Sn$_{3}$PO$_{4}$F$_{3}$ in No. 146 by r2SCAN meta-GGA → electron DOS mass m$_{de}$ 4.5 m_e, CB effective density of states at 300 K 2.4e+20 cm⁻³, energy offset of the second conduction band from the first 0.07 eV, effective mass of a hole (m*$_{h}$) 3.8 m_e, valence band DOS mass 7.1 m_e, effective density of states for holes at T = 300 K 4.8e+20 cm⁻³
Al$_{2}$VO$_{7}$H$_{3}$ in No. 12 by r2SCAN meta-GGA → electron DOS mass m$_{de}$ 13 m_e, CB effective density of states at 300 K 1.1e+21 cm⁻³, energy offset of the second conduction band from the first 0.00 eV, effective mass of a hole (m*$_{h}$) 3.3 m_e, valence band DOS mass 4.3 m_e, effective density of states for holes at T = 300 K 2.2e+20 cm⁻³
YCaCsBr$_{6}$ in No. 163 by r2SCAN+rVV10 → electron DOS mass m$_{de}$ 13 m_e, CB effective density of states at 300 K 1.2e+21 cm⁻³, energy offset of the second conduction band from the first 0.00 eV, effective mass of a hole (m*$_{h}$) 5.7 m_e, valence band DOS mass 11 m_e, effective density of states for holes at T = 300 K 9.8e+20 cm⁻³
Tc$_{2}$ScO$_{8}$Cl in No. 164 by r2SCAN meta-GGA → electron DOS mass m$_{de}$ 2.0 m_e, CB effective density of states at 300 K 7.3e+19 cm⁻³, energy offset of the second conduction band from the first 0.00 eV, effective mass of a hole (m*$_{h}$) 7.4 m_e, valence band DOS mass 22 m_e, effective density of states for holes at T = 300 K 2.6e+21 cm⁻³
RuCsHBr$_{6}$ in No. 2 by r2SCAN+rVV10 → electron DOS mass m$_{de}$ 9.7 m_e, CB effective density of states at 300 K 7.6e+20 cm⁻³, CB1–CB2 separation within the CBM spin channel 0.13 eV, effective mass of a hole (m*$_{h}$) 6.9 m_e, valence band DOS mass 6.0 m_e, effective density of states for holes at T = 300 K 3.7e+20 cm⁻³
Na$_{2}$Fr$_{3}$F$_{5}$ in No. 139 by r2SCAN meta-GGA → electron DOS mass m$_{de}$ 0.38 m_e, CB effective density of states at 300 K 5.9e+18 cm⁻³, energy offset of the second conduction band from the first 0.98 eV, effective mass of a hole (m*$_{h}$) 2.0 m_e, valence band DOS mass 6.2 m_e, effective density of states for holes at T = 300 K 3.9e+20 cm⁻³
Ca$_{3}$Tl$_{2}$Cl$_{8}$ in No. 12 by r2SCAN+rVV10 → electron DOS mass m$_{de}$ 2.8 m_e, CB effective density of states at 300 K 1.2e+20 cm⁻³, energy offset of the second conduction band from the first 0.03 eV, effective mass of a hole (m*$_{h}$) 2.6 m_e, valence band DOS mass 5.0 m_e, effective density of states for holes at T = 300 K 2.8e+20 cm⁻³
Ra2CrUO6 in Fm-3m by r2SCAN+U → electron DOS mass m$_{de}$ 5.4 m_e, CB effective density of states at 300 K 3.2e+20 cm⁻³, CB1–CB2 separation within the CBM spin channel 0.00 eV, ΔE from CBM to opposite-spin CBM 0.16 eV, valence band DOS mass 29 m_e, effective density of states for holes at T = 300 K 3.9e+21 cm⁻³